Calculated properties

## LaAlO₃(112̄0)/Ga(010) interface
r2SCAN+rVV10 with HSE06 band edges results
φBn: 1.47 eV

## MoB(001) [I4₁/amd] on top of SrZn₂As₂(0001) [P3̄m1]
r2SCAN+rVV10 results
shortest nearest-neighbor distance across the interface: 2.13 Å
interface dipole potential: 0.923 eV

## WSi2N4 on GaGeTe
HSE06 with r2SCAN's spin-orbit shift results
calculated band gap Eg of GaGeTe: 1.58 eV
calculated band gap Eg of WSi₂N₄: 2.73 eV

## PbTiO₃(100) [P4mm] on top of CaZn₂As₂(101̄1) [P3̄m1]
r2SCAN+rVV10 results
work of interfacial separation: 1.15 J/m2
shortest nearest-neighbor distance across the interface: 2.11 Å
interface dipole potential: -0.489 eV

## monolayer MoS2 on TaN(100)
r2SCAN+rVV10 with HSE06 band edges results
remark: this method failed a lab check: a barrier's change between two contacts, against spectra
φBn: 0.364 eV
φBp: 1.71 eV

## Im-3m Ta(110) on I-42d AgInS2(101)
r2SCAN+rVV10 with HSE06 band edges results
remark: this method failed a lab check: a barrier's change between two metals on one substrate
φBn: -0.0593 eV
φBp: 1.51 eV

## BiOCl(001)/Au(111) interface
r2SCAN+rVV10 with HSE06 band edges results
φBn: 0.371 eV

## CuAu₃(100) [Pm3̄m] on top of MnSe(100) [Fm3̄m]
r2SCAN+rVV10 results
shortest nearest-neighbor distance across the interface: 2.55 Å
interface dipole potential: 0.926 eV

## GaSb/InAs0.4375Sb0.5625 on GaSb(110)
HSE06 + SOC results
conduction band offset of InAs₀.₄₃₇₅Sb₀.₅₆₂₅ with respect to GaSb: -0.519 eV
calculated band gap Eg of GaSb: 0.593 eV

## junction between In₀.₁₈₇₅Al₀.₀₆₂₅Ga₀.₇₅As and Al₀.₁₂₅Ga₀.₈₇₅As₀.₇₅Sb₀.₂₅ grown on GaAs(001)
HSE06 + SOC results
conduction band offset of Al₀.₁₂₅Ga₀.₈₇₅As₀.₇₅Sb₀.₂₅ with respect to In₀.₁₈₇₅Al₀.₀₆₂₅Ga₀.₇₅As: 0.260 eV
valence band offset of In₀.₁₈₇₅Al₀.₀₆₂₅Ga₀.₇₅As with respect to Al₀.₁₂₅Ga₀.₈₇₅As₀.₇₅Sb₀.₂₅: -0.283 eV
calculated band gap Eg of In₀.₁₈₇₅Al₀.₀₆₂₅Ga₀.₇₅As: 1.12 eV
calculated band gap Eg of Al₀.₁₂₅Ga₀.₈₇₅As₀.₇₅Sb₀.₂₅: 1.10 eV

## HfLu on top of amorphous ZrO₂
r2SCAN with HSE06 band edges results
remark: a learned potential made the glass; doubtful
φBp: 4.30 eV

## Sc₂Hf₃N₄ (space group P3̄m1)
DFT (r2SCAN) results
V/N: 12.8 Å3/atom

## Ba₃MgNb₂O₉(0001) [P3̄m1] on top of WSe₂(0001) [P6₃/mmc]
r2SCAN+rVV10 results
work of interfacial separation: 0.458 J/m2
shortest nearest-neighbor distance across the interface: 3.03 Å
interface dipole potential: -0.310 eV

## P63/mmc Ti2AlN(0001) on P-3m1 Nd2O2Se(0001)
r2SCAN+rVV10 with HSE06 band edges results
remark: this method failed a lab check: a barrier's change between two metals on one substrate; 4f levels left out
φBn: 0.363 eV
φBp: 2.62 eV

## Cs₂PtC₂(101̄0) [P3̄m1]/MoSe₂(0001) [P6₃/mmc] heterostructure
r2SCAN+rVV10 with HSE06 band edges results
valence band offset of Cs₂PtC₂ with respect to MoSe₂: 1.28 eV
conduction band offset of Cs₂PtC₂ with respect to MoSe₂: 1.40 eV

## Co₂MnSi(111) [Fm3̄m] on top of NdMg₂(111) [Fd3̄m]
r2SCAN+rVV10 results
work of interfacial separation: 3.16 J/m2
shortest nearest-neighbor distance across the interface: 2.48 Å
contact potential difference (CPD): 0.764 eV

## Cu₂SnS₃(010) [Cc] on top of NdScO₃(100) [Pnma]
r2SCAN+rVV10 results
work of interfacial separation: 1.15 J/m2
shortest nearest-neighbor distance across the interface: 2.12 Å
interface dipole potential: 1.19 eV

## HfSiO₄(101) [I4₁/amd]/ScPtSb(110) [F4̄3m] heterostructure
r2SCAN+rVV10 with HSE06 band edges results
valence band offset of HfSiO₄ with respect to ScPtSb: -4.87 eV
conduction band offset of HfSiO₄ with respect to ScPtSb: 1.65 eV

## Ti₃C₂Cl₂/WSSe monolayer (Se side down) junction
r2SCAN+rVV10 with HSE06 band edges results
remark: this method failed a lab check: a barrier's change between two contacts, against spectra
φBn: 1.33 eV
φBp: 0.604 eV

## P4/nmm LaOCl(001) on P63/mmc WSe2(0001)
r2SCAN+rVV10 results
work of interfacial separation: 0.250 J/m2
shortest nearest-neighbor distance across the interface: 3.48 Å
interface dipole potential: -0.0208 eV

## LiCl(100) [Fm3̄m] on top of Ba₂ZrS₄(001) [I4/mmm]
r2SCAN+rVV10 results
work of interfacial separation: 0.403 J/m2
shortest nearest-neighbor distance across the interface: 2.44 Å
interface dipole potential: 0.580 eV

## CaAs₂P (space group P1̄)
hybrid DFT (HSE06) results
calculated band-gap energy: 0.00 eV

## tetradymite-type Sb₂Te₂Se (space group R3̄m)
r2SCAN+D4 results
D_calc: 6.13 g/cm3
energy above the lowest-energy combination of other phases: -12 meV atom⁻¹

## BeSe(100) [F4̄3m] on top of SrMnO₃(100) [Pm3̄m]
r2SCAN+rVV10 results
work of interfacial separation: 2.19 J/m2
shortest nearest-neighbor distance across the interface: 1.48 Å
interface dipole potential: -0.703 eV

## Au(100) [Fm3̄m] on top of LaOBr(001) [P4/nmm]
r2SCAN+rVV10 results
remark: this method failed a lab check: work of separation
work of interfacial separation: 0.417 J/m2

## BaAlGe (space group P6̄m2)
DFT (r2SCAN) results
D_calc: 4.61 g/cm3
energy above the lowest-energy combination of other phases: -22 meV atom⁻¹
E_coh per atom: 3.74 eV per atom
density of states at the Fermi energy: 0.46 per eV per atom

## Sc₄C₃(110) [I4̄3d] with a Ni₃Sn₄(001) [C2/m] overlayer
r2SCAN+rVV10 with HSE06 band edges results
remark: this method failed a lab check: a barrier's change between two metals on one substrate
φBn: 1.07 eV
φBp: -0.0962 eV

## a-SiO₂/(Ti,Ta)Ox/a-HfO₂ (Ti:Ta = 75:25 in the interlayer)
DFT (r2SCAN) results
remark: a learned potential made the glass
extra thickness: 2.68 Å
relative energy per cation (crystalline oxide = 0): 0.156 eV

## LiH(100) [Fm3̄m] on top of La₂Si₂O₇(001) [P2₁/c]
r2SCAN+rVV10 results
work of interfacial separation: 0.751 J/m2
shortest nearest-neighbor distance across the interface: 1.87 Å
interface dipole potential: 0.0828 eV

## Ba₄As₂O(001) [I4/mmm]/Bi₂O₂Te(101) [I4/mmm] heterostructure
r2SCAN+rVV10 with HSE06 band edges results
valence band offset of Ba₄As₂O with respect to Bi₂O₂Te: 0.242 eV
conduction band offset of Ba₄As₂O with respect to Bi₂O₂Te: 1.17 eV

## TiSe₂(0001) [P3̄m1] on top of Zr₂N₂S(0001) [P6₃/mmc]
r2SCAN+rVV10 results
shortest nearest-neighbor distance across the interface: 2.99 Å
interface dipole potential: 0.0317 eV

## ZrN(100) [Fm3̄m] on top of K₂PtCl₄(111) [P4/mmm]
r2SCAN+rVV10 results
shortest nearest-neighbor distance across the interface: 2.57 Å
interface dipole potential: -1.67 eV